Calculated properties

| compound | space group | case | theory | remark | result |
|---|---|---|---|---|---|
| palmierite-type Ba₃Nb₂O₈ | R3̄m, #166 | -3% biaxial strain parallel to (101̄0), zero out-of-plane strain | DFT (r2SCAN) | doubtful: two programs disagree under PBEsol | shortest center-to-vertex distance in the Ba coordination polyhedron 2.480 Å |
| rhombohedral BTO | R3m, #160 | under biaxial strain of +3% in the (101̄0) plane | DFT (r2SCAN) | doubtful: two programs disagree under PBEsol | shortest center-to-vertex distance in the Ba coordination polyhedron 2.785 Å |
| BaAg₂TiF₈ | P2/m, #10 | - | DFT (r2SCAN) | doubtful: two programs disagree under PBEsol | shortest center-to-vertex distance in the Ba coordination polyhedron 2.611 Å |
| Ba₃Sr₃As₂PBr₃ | Cm, #8 | - | DFT (r2SCAN) | - | shortest center-to-vertex distance in the Ba coordination polyhedron 3.158 Å; distance from barium to the furthest atom in its first coordination sphere 3.553 Å |
| Ba₄Y₃LuO₁₀ | Cm, #8 | - | DFT (r2SCAN) | - | shortest center-to-vertex distance in the Ba coordination polyhedron 2.641 Å; distance from barium to the furthest atom in its first coordination sphere 2.958 Å |
| BaAl₂O₄ (barium aluminate) | C2, #5 | -3.6% strain applied along the [001] axis | DFT-PBEsol | doubtful | shortest center-to-vertex distance in the Ba coordination polyhedron 2.655 Å |